| crystal | case | functional | remark | built-in voltage (top electron barrier minus bottom, at zero displacement field) [V] |
|---|---|---|---|---|
| short-circuited Ru(0001)/HfO2(111)/Ru(0001) capacitor with a polar Pca2_1 film | 6 cation planes thick, hcp Ru strained to fit the film, abrupt single-domain model, polarization counted from cubic fluorite, with 1/2 H added for each outermost cation at its top interface | r2SCAN+rVV10 | not checked against measurements; such voltages were far off in lab checks, mostly with the wrong sign | 0.02 |
| shorted metal-ferroelectric-metal structure of Pca2_1 Hf0.5Zr0.5O2(001) with O-terminated RuO2(100) as top and bottom electrodes | 8 cation planes thick, ordered alloy, rutile RuO2 strained to fit the film, abrupt single-domain model, polarization counted from cubic fluorite, with 1/2 O removed and 1/2 N added for each outermost cation at its top interface | r2SCAN+rVV10 | not checked against measurements; an electrode reconstructed; sensitive to spin; such voltages were far off in lab checks, mostly with the wrong sign | -0.78 |
| a shorted capacitor of wurtzite Al0.67Sc0.33N (0001) on Mo(110) and under Ti-ended TiN(111) | 8 cation planes thick, ordered alloy with zigzag chains of the rarer cation, bcc Mo and rock-salt TiN strained to fit the film, abrupt single-domain model | RPBE on r2SCAN+rVV10 geometries | not checked against measurements; the top electrode is strained by up to 5.6%; such voltages were far off in lab checks, mostly with the wrong sign | -0.03 |
| shorted metal-ferroelectric-metal structure of Pca2_1 Hf0.5Zr0.5O2(001) with Ti-terminated TiN(111) as top and bottom electrodes | 8 cation planes thick, ordered alloy, rock-salt TiN strained to fit the film, abrupt single-domain model, polarization counted from cubic fluorite, with Y in place of all the outermost cations and 1/2 O removed for each outermost cation at its top interface | PBEsol on r2SCAN+rVV10 geometries | not checked against measurements; such voltages were far off in lab checks, mostly with the wrong sign | 0.66 |
| a shorted capacitor of wurtzite Al0.67Sc0.33N (0001) between Ti-ended TiN(111) electrodes | 8 cation planes thick, ordered alloy with zigzag chains of the rarer cation, rock-salt TiN strained to fit the film, single domain, with Al in place of the metal of the electrode's first plane at its top interface | RPBE on r2SCAN+rVV10 geometries | not checked against measurements; the electrode is strained by up to 5.6%; an interface reacted; such voltages were far off in lab checks, mostly with the wrong sign | -0.10 |
| short-circuited Ru(0001)/ZrO2(111)/Ru(0001) capacitor with a polar Pca2_1 film | 6 cation planes thick, hcp Ru strained to fit the film, abrupt single-domain model, polarization counted from cubic fluorite, with 1/2 H added for each outermost cation at its top interface | r2SCAN+rVV10 | not checked against measurements; such voltages were far off in lab checks, mostly with the wrong sign | -0.02 |
| short-circuited Mo(110)/Hf0.5Zr0.5O2(001)/Mo(110) capacitor with a polar Pca2_1 film | N = 8 cation planes, ordered solid solution, bcc Mo coherently strained to the film, abrupt single-domain slab, P measured from cubic Fm-3m fluorite, one monolayer of Ti in place of the top electrode's first plane | RPBE on r2SCAN+rVV10 geometries | not checked against measurements; a band edge is near the Fermi level in r2SCAN+rVV10, so carriers may spill into the film; electrons in the film probably pin an interface's barrier; such voltages were far off in lab checks, mostly with the wrong sign | -0.82 |
| a shorted capacitor of wurtzite AlN (0001) between Pt(111) electrodes | 8 cation planes thick, fcc Pt strained to fit the film, abrupt single-domain model, with 1/3 N removed for each outermost cation at its top interface | PBEsol on r2SCAN+rVV10 geometries | not checked against measurements; an electrode reconstructed; such voltages were far off in lab checks, mostly with the wrong sign | -1.19 |
| shorted metal-ferroelectric-metal structure of Pca2_1 ZrO2(001) with Ti-terminated TiN(111) as top and bottom electrodes | 8 cation planes thick, rock-salt TiN strained to fit the film, abrupt single-domain model, polarization counted from cubic fluorite, with 1/2 O added and 1/2 H added for each outermost cation at its top interface | TASK on r2SCAN+rVV10 geometries | not checked against measurements; a band edge is near the Fermi level in r2SCAN+rVV10, so carriers may spill into the film; electrons in the film probably pin an interface's barrier; such voltages were far off in lab checks, mostly with the wrong sign | 0.32 |
| a shorted capacitor of wurtzite Al0.67Sc0.33N (0001) between Pt(111) electrodes | 8 cation planes thick, ordered alloy with zigzag chains of the rarer cation, fcc Pt strained to fit the film, abrupt single-domain model, with Ru in place of the metal of the electrode's first plane at its top interface | RPBE on r2SCAN+rVV10 geometries | not checked against measurements; an electrode reconstructed; such voltages were far off in lab checks, mostly with the wrong sign | -0.28 |
| shorted metal-ferroelectric-metal structure of Pca2_1 Hf0.5Zr0.5O2(001) with Ta-terminated TaN(111) as top and bottom electrodes | 8 cation planes thick, ordered alloy, rock-salt TaN strained to fit the film, abrupt single-domain model, polarization counted from cubic fluorite, with 1/2 O removed for each outermost cation at its top interface | LDA on r2SCAN+rVV10 geometries | not checked against measurements; an electrode reconstructed; such voltages were far off in lab checks, mostly with the wrong sign | -0.41 |
| shorted capacitor of wurtzite Al0.67Sc0.33N (0001) on Pt(111) and under Hf-ended HfN(111) | 8 cation planes thick, ordered alloy with zigzag chains of the rarer cation, fcc Pt and rock-salt HfN strained to fit the film, abrupt single-domain model | LDA on r2SCAN+rVV10 geometries | not checked against measurements; a band edge may be pinned at the Fermi level; such voltages were far off in lab checks, mostly with the wrong sign | -1.19 |